Computed values

Li2ZnGeSe4 in I-42m by r²SCAN (remark: doubtful) -> hole effective mass (harmonic mean over directions) 0.516 mₑ
PdCs2O2 in Immm by LAK -> hole effective mass (harmonic mean over directions) 1.575 mₑ
VAgI4 in C2 by GGA-PBEsol (remark: doubtful) -> hole effective mass (harmonic mean over directions) 1.886 mₑ
M'-lutetium tantalate, -1% biaxial strain in the (100) plane by GGA-PBEsol -> hole effective mass (harmonic mean over directions) 1.826 mₑ, energy difference ΔE with respect to the unstrained lattice 2.327 meV atom⁻¹, average in-plane stress (σ_xx + σ_yy)/2 (tensile > 0) -2.851 GPa